Simulation summary

AuBaGe, (11-20) film, ≈9-Å-thick layer with the outermost Ba substituted by Ca, indices in the ordered crystal's lattice basis
functional: PBEsol
electronic DOS in a window of about ±0.2 eV centered on the Fermi energy: 0.864 states/eV per atom

Ga2SbS4 (I4/m), (100) surface, 3.6 Å film
functional: PBEsol
electronic DOS in a window of about ±0.2 eV centered on the Fermi energy: 0.600 states/eV per atom

tetragonal LuPb2 (I4/mmm, No. 139)
functional: HSE06
electronic DOS in a window of about ±0.2 eV centered on the Fermi energy: 0.708 states/eV per atom
Fermi-surface average of v_F: 8.028 10⁵ m/s

(001) orthorhombic Ca6SnZn5 surface (Immm, No. 71), 7.7 Å thick film
functional: OFR2
electronic DOS in a window of about ±0.2 eV centered on the Fermi energy: 0.797 states/eV per atom

trigonal Ag2MgSrZn2 (P-3m1, No. 164)
functional: MVS
electronic DOS in a window of about ±0.2 eV centered on the Fermi energy: 0.400 states/eV per atom

Cr2Rh3Pt4 (C2/m), (001) surface, 15.3 Å film
functional: r2SCAN
remark: not the ground state; doubtful
electronic DOS in a window of about ±0.2 eV centered on the Fermi energy: 1.103 states/eV per atom
degree of spin polarisation around E_F: 35.42 %
largest atomic spin magnetic moment: 3.215 Bohr magnetons

FeCo5Pd2 (P3m1), (11-20) surface, 5.1 Å film
functional: r2SCAN
electronic DOS in a window of about ±0.2 eV centered on the Fermi energy: 0.813 states/eV per atom
degree of spin polarisation around E_F: -60.52 %
largest atomic spin magnetic moment: 3.277 Bohr magnetons

(10-11) hexagonal Pd3Ta surface (P63/mmc, No. 194), 13.2 Å thick film
functional: HSE03
electronic DOS in a window of about ±0.2 eV centered on the Fermi energy: 0.396 states/eV per atom

tetragonal GeHf2 (I4/mcm, No. 140)
functional: MS-B86bl
electronic DOS in a window of about ±0.2 eV centered on the Fermi energy: 0.401 states/eV per atom

(11-20) rhombohedral Co2NiRu surface (R3m, No. 160), 5.1 Å thick film
functional: PBEsol
electronic DOS in a window of about ±0.2 eV centered on the Fermi energy: 1.443 states/eV per atom
degree of spin polarisation around E_F: -31.13 %
largest atomic spin magnetic moment: 1.903 Bohr magnetons

(001) monoclinic FeSc4Te surface (C2/c, No. 15), 10.1 Å thick film
functional: LDA
electronic DOS in a window of about ±0.2 eV centered on the Fermi energy: 1.068 states/eV per atom

(100) monoclinic SZn2Zr4 surface (C2/m, No. 12), 13.3 Å thick film
functional: vdW-DF3-opt2
electronic DOS in a window of about ±0.2 eV centered on the Fermi energy: 1.180 states/eV per atom